Computed values

| crystal | symmetry | case | functional | remark | result |
|---|---|---|---|---|---|
| LaCoSb2 | P4/nmm, No. 129 | - | PBEsol+DMFT | - | largest paramagnetic-state d-shell local moment at long times 0.688 Bohr magnetons; highest instantaneous on-site magnetic moment of the d electrons 1.509 Bohr magnetons |
| HfV3N4 | Pm-3m, No. 221 | - | HSE | doubtful: it includes the strain energy of another functional's geometry | ΔH_mix relative to HfN (Fm-3m) and VN (Fm-3m) 81.47 meV atom⁻¹ |
| Ta2NbIn2Se6 | R32, No. 155 | - | GGA-PBEsol | - | heat of formation -0.75 eV per atom |
| RbLiCdS2 | C2/m, No. 12 | neutral sulfur vacancy (5-fold site), cell size N_atoms = 30 | r²SCAN | - | calculated largest eigenvalue gap in the neighborhood of the Fermi level 1.790 eV; calculated HOMO-LUMO gap 1.790 eV |